First-principles data

transition-state theory on rev-vdW-DF2//r2SCAN+rVV10 run on pristine Cu(111), bis(ethylcyclopentadienyl)ruthenium adsorbed on a full inhibitor layer of butylamine (bound by BuNH2 → C4H10N* + ½ H2; 6.1 per nm²), less one molecule per cell,, at a gas pressure of 10 Pa, in a 1.48 nm² simulation cell (remark: not checked against measurements; with estimated vibrations) finished: log10 of the equilibrium fractional coverage by the intact molecule, ignoring reactions (250 °C) = -8.7
transition-state theory on r2SCAN+rVV10 run on amorphous WO3 with 4.1 OH per nm² (a model of tungsten's native oxide), MoCl5 adsorbed on a full inhibitor layer of bis(dimethylamino)dimethylsilane (bound by SiMe2(NMe2)2 + 2 H* → SiC4H13N* + C2H7N; 2.0 per nm²), 1.46 nm² cell, gas at 10 Pa (remark: not checked against measurements; one patch of a glass that a learned potential made; other bonds change too; with estimated vibrations) finished: log10 of the equilibrium fractional coverage by the intact molecule, ignoring reactions (400 °C) = -8.4
transition-state theory on ωB97M-V//r2SCAN+rVV10 run on SiOCH, modeled as methylated amorphous SiO₂ with 2.8 Si-CH₃ and 1.4 OH per nm², phenylphosphonic acid adsorbed, at a gas pressure of 10 Pa, in a 1.45 nm² simulation cell (remark: not checked against measurements; one patch of a glass that a learned potential made; the slab may have a lower form) finished: log10 of the equilibrium fractional coverage by the intact molecule, ignoring reactions (250 °C) = -1.7
transition-state theory on rev-vdW-DF2//r2SCAN+rVV10 run on pristine W(110), AlCl3 adsorbed on a full inhibitor layer of aniline (bound by aniline → C6H6N* + ½ H2; 2.0 per nm²), less one molecule per cell,, at a gas pressure of 10 Pa, in a 1.48 nm² simulation cell (remark: not checked against measurements; with estimated vibrations) finished: log10 of the equilibrium fractional coverage by the intact molecule, ignoring reactions (250 °C) = 0.0